Calculations on Sc₂GeSe in R3̄m with MACE-MPA-0 (machine-learned potential) yield an E_form of -1.25 eV per atom. Calculations on inverse Heusler GaFeMn₂ in F4̄3m with revTPSS (remark: doubtful: it includes the strain energy of another functional's geometry) yield an E_form of -0.03 eV per atom.